Simulation summary

formula & symmetry & case & theory & remark & result & experiment \\
\hline
unsupported 3-cation-layer HfO$_2$ ($\bar{1}$11) slab cleaved from the monoclinic P21/c phase & - & bare & HSE06 on r²SCAN+rVV10 geometries & not checked against measurements & specific surface energy (mean of both faces) 1.13 J/m²; relative energy with the bulk monoclinic (P21/c) phase set to zero 511.5 meV per cation; absolute difference in E$_{vac}$ between the top and bottom surfaces 0.00 eV & - \\
free-standing (01-11) film of 3 cation layers cut from hexagonal (P-3m1) La2O3 & - & indexed on a 3.9 × 3.9 × 6.1 Å cell, bare & r²SCAN on r²SCAN+rVV10 geometries & not checked against measurements & specific surface energy (mean of both faces) 0.77 J/m²; energy relative to the bulk hexagonal (P-3m1) phase 436.5 meV per cation; absolute difference in E$_{vac}$ between the top and bottom surfaces 0.00 eV & - \\
substrate-free ZrO$_2$ film with a thickness of 8 cation layers, cut parallel to the (011) plane of the polar Pca21 crystal & - & polar axis c, in-plane lattice relaxed, with areas as cut, with 1 × (OH⁻ added on the positive face and H⁺ added on the negative face) per 38 Å² cell & r²SCAN+rVV10 & not checked against measurements & specific surface energy (mean of both faces, relative to the crystal and free H2O at 0 K) 1.30 J/m²; ΔE vs. bulk m-phase (P21/c) and free H$_2$O at 0 K 417.6 meV per cation; E$_{rel}$ of the parent crystal (reference: bulk monoclinic P21/c) 34.8 meV per cation & - \\
6-cation-layer unsupported (001) slab of anatase TiO$_2$ (space group I41/amd) & - & 2×2 cell, with 3 NH3 taken up on each face per 57 Å² cell & PBEsol on r²SCAN+rVV10 geometries & not checked against measurements & specific surface energy (mean of both faces, relative to the crystal and free NH3 at 0 K) 0.38 J/m²; reaction energy per NH$_3$ taken up by the bare film (negative if exothermic) -0.859 eV & - \\
silver (650) surface & #225 & unreconstructed, vicinal to (110) & r²SCAN+rVV10 on rescaled PBEsol geometries & not checked against measurements & specific surface energy 1.36 J/m² & Ag (Fm-3m): mean surface energy = 1.14 J/m² (crystal-vapor) \\
CuAl (100) surface & #12 & outer planes as cut: Al/Al/Cu/Cu at depths of 0.0/0.3/1.2/1.3 Å, axes: 12.1 × 4.1 × 6.9 Å & optB88-vdW//rev-vdW-DF2 & not checked against measurements & specific surface energy (at mid-range chemical potentials) 1.42 J/m² & - \\
unsupported 4-cation-layer Hf$_{0.5}$Zr$_{0.5}$O$_2$ (100) slab cleaved from the monoclinic P21/c phase & - & Hf and Zr in alternate planes, bare & r²SCAN on r²SCAN+rVV10 geometries & not checked against measurements & specific surface energy (mean of both faces) 1.83 J/m²; relative energy with the bulk monoclinic (P21/c) phase set to zero 783.2 meV per cation; absolute difference in E$_{vac}$ between the top and bottom surfaces 0.00 eV & - \\
dinickel silicide (110) surface & #62 & outer planes as cut: Ni/Ni/Ni/Si at depths of 0.0/0.2/0.6/0.8 Å, axes: 5.0 × 3.7 × 7.0 Å & r²SCAN+rVV10//rev-vdW-DF2 & not checked against measurements & specific surface energy (at mid-range chemical potentials) 2.77 J/m² & - \\